The point defect $\mathrm{Cu_{Si}}$ in 4H-carborundum (4H polytype, charge -2, spin 1/2, on the hexagonal site of Si, about Cs symmetry, nucleus: C with 3 Si at 1.82 to 1.85 Å and 1 Cu at 2.01 Å, 2.01 Å from the atom with the most spin, mean of 2 alike) was studied in r2SCAN on HSE06 geometries (remark: in a test radical the isotropic part was over 25% off the all-electron value), where its isotropic ¹³C hyperfine coupling constant equals 47.3 MHz and its anisotropic ¹³C HFC A$_{aniso}$ (A∥ = A$_{iso}$ + 2A_aniso) equals 19.6 MHz.